First-principles data

## MgZnO2 [Pmmn], -1.5% biaxial strain in the (100) plane
HSE06 results
computed band gap: 4.31 eV
expt.: Mg0.5Zn0.5O (alloy): band gap = 4.5 eV (film)

## V$_{3}$W [Fm-3m]
rSCAN results
density of states N(E) averaged over approximately E$_{F}$ ± 0.2 eV: 1.334 states/eV per atom
average v$_{F}$: 4.440 10⁵ m/s

## KBaSb [P4/nmm]
PBEsol results
atomic volume: 47.1 Å³/atom

## Ti$_{3}$Pt [P6$_{3}$/mmc]
PET-OMat-S (machine-learned potential) results
lowest zone-center optical phonon frequency (negative if imaginary): -96.03 cm^-1